Q: What does PBEsol with the coupling to phonons give for L12 YPt₃?
A: The Sommerfeld coefficient is 10.09 mJ/(mol K²).

Q: What does PBEsol with the coupling to phonons give for Ba₄Hg₂P (P4/mmm)?
A: The Sommerfeld coefficient is 22.62 mJ/(mol K²).

Q: What does PBEsol with the coupling to phonons give for Nb2N3 (P-4m2)?
A: The Sommerfeld coefficient is 4.42 mJ/(mol K²).

Q: What does PBEsol with the coupling to phonons give for BaCu₂Ga (R3̄m)?
A: The Sommerfeld coefficient is 6.95 mJ/(mol K²).